Calculated properties

Ni₂BeZn [P4/mmm, no. 123]; DFT-r2SCAN; net magnetic moment μ 0.0 μB/atom
AlW₃O₈ [P-1, no. 2]; PBEsol+U, on the structure from r2SCAN+U; high-frequency relative permittivity 5.78